* unsupported 7-cation-layer Hf0.5Zr0.5O2 (-101) slab cleaved from the monoclinic P21/c phase, alternating Hf and Zr planes, bare surfaces: PBEsol on r2SCAN+rVV10 geometries (remark: not checked against measurements) surface energy (mean of both faces) 1.40 J/m², energy relative to the bulk monoclinic (P21/c) phase 437.8 meV per cation, magnitude of the difference between its faces' vacuum levels 0.02 eV
* a free-standing (011) film of 8 cation layers cut from polar orthorhombic (Pca21) ZrO2, polar axis c, with 4 H2O taken up on each face and 1 × (H⁺ taken off on the positive face and H⁺ added on the negative face) per 38 Å² cell: one-shot HSE06 on r2SCAN+rVV10 orbitals and geometries (remark: not checked against measurements) surface energy (mean of both faces, relative to the crystal and free H2O at 0 K) -0.26 J/m², energy relative to the bulk monoclinic (P21/c) phase and free H2O at 0 K -13.8 meV per cation, energy of the crystal that it was cut from relative to the bulk monoclinic (P21/c) phase 62.4 meV per cation
* free-standing HfO2 slab (parent phase: tetragonal P42/nmc, orientation: (112), cation layers: 8), top and bottom surfaces each with 1 O swapped for as many NH per 36 Å², Miller indices of the 3.6 × 3.6 × 5.2 Å cell: one-shot HSE06 on r2SCAN+rVV10 orbitals and geometries (remark: not checked against measurements; it may have no barrier to the lower form; only metastable) surface energy (mean of both faces, relative to the crystal and free NH3 and H2O at 0 K) 2.03 J/m², energy relative to the bulk monoclinic (P21/c) phase and free NH3 and H2O at 0 K 732.0 meV per cation, energy change from the bare film (per O replaced by NH, taking up NH3 and giving off H2O, negative if favorable) 0.770 eV